DFT results

baddeleyite-type hafnium oxide, Au_Hf center, charge +2, spin 1/2, about C1 symmetry, nucleus: O with 4 Hf at 2.15 to 2.24 Å, 2.52 Å from the atom with the most spin; HSE06 hybrid DFT; principal ¹⁷O hyperfine value (smallest in size) -1.05 MHz; principal ¹⁷O hyperfine value (middle in size) -1.15 MHz; principal ¹⁷O hyperfine value (largest in size) -16.0 MHz; core-polarization part of the isotropic ¹⁷O hyperfine coupling 3.84 MHz
α-quartz silica in P3₂21, #154, nearest-neighbor C_O–Ga_Si pair, charge 0, spin 1/2, about C1 symmetry, nucleus: O with 2 Si at 1.61 Å, 2.8 Å from the atom with the most spin; HSE06 hybrid DFT; principal ¹⁷O hyperfine value (smallest in size) -1.82 MHz; principal ¹⁷O hyperfine value (middle in size) -1.88 MHz; principal ¹⁷O hyperfine value (largest in size) -9.29 MHz; core-polarization part of the isotropic ¹⁷O hyperfine coupling 1.68 MHz
theta-alumina in C2/m, #12, v_Al center, charge +1, spin 1, on the Al site with 4 O at a mean 1.77 Å, about C1 symmetry, nucleus: O with 1 O at 1.32 Å and 1 Al at 2.07 Å, 6.5 Å from the atom with the most spin; HSE06 hybrid DFT (remark: the state is in doubt); principal ¹⁷O hyperfine value (smallest in size) 23.1 MHz; principal ¹⁷O hyperfine value (middle in size) 24.5 MHz; principal ¹⁷O hyperfine value (largest in size) -130 MHz; core-polarization part of the isotropic ¹⁷O hyperfine coupling 42.4 MHz
IGZO (InGaZnO₄) in P2/m, #10, nearest-neighbor Sn_In–Zn_Ga pair, Ga and Zn ordered in rows, charge +1, spin 1/2, on the In site with 6 O at a mean 2.19 Å, about Cs symmetry, nucleus: O with 3 Zn at 1.97 to 1.98 Å and 1 Ga at 2.00 Å, 2.61 Å from the atom with the most spin; HSE06 hybrid DFT; principal ¹⁷O hyperfine value (smallest in size) 3.01 MHz; principal ¹⁷O hyperfine value (middle in size) 3.05 MHz; principal ¹⁷O hyperfine value (largest in size) -40.0 MHz; core-polarization part of the isotropic ¹⁷O hyperfine coupling 12.1 MHz
zinc oxide (ZnO), nearest-neighbor N_O–v_O pair, charge +2, spin 1/2, about Cs symmetry, nucleus: O with 4 Zn at 1.89 to 2.01 Å, 3.24 Å from the atom with the most spin, mean of 2 alike; HSE06 hybrid DFT; principal ¹⁷O hyperfine value (smallest in size) 1.50 MHz; principal ¹⁷O hyperfine value (middle in size) 1.69 MHz; principal ¹⁷O hyperfine value (largest in size) -5.78 MHz; core-polarization part of the isotropic ¹⁷O hyperfine coupling 1.81 MHz
anatase (titanium dioxide), Fe_Ti center, charge -2, spin 2, about D2d symmetry, nucleus: O with 2 Ti at 1.83 to 1.91 Å and 1 Fe at 2.04 Å, 2.04 Å from the atom with the most spin, mean of 4 alike; HSE06 hybrid DFT; principal ¹⁷O hyperfine value (smallest in size) -11.6 MHz; principal ¹⁷O hyperfine value (middle in size) -12.0 MHz; principal ¹⁷O hyperfine value (largest in size) -15.3 MHz; core-polarization part of the isotropic ¹⁷O hyperfine coupling 0.93 MHz